Task: estimate the DD-PBE0 on HSE06 geometries result for the Nb_Zr–V_O pair in m-ZrO2 (charge -2, spin 1/2, on the O site with 4 Zr at a mean 2.21 Å, about C1 symmetry, nucleus: Nb with 6 O at 2.07 to 2.36 Å, part of the defect and with the most spin) (remark: transition-metal guests' couplings missed their lab check; much of the isotropic part may be the PAW potential's error; the PAW potential put a test molecule's isotropic part far off; the orbital term is left out, and may be large).
Answer: ⁹³Nb isotropic hyperfine coupling constant -186 MHz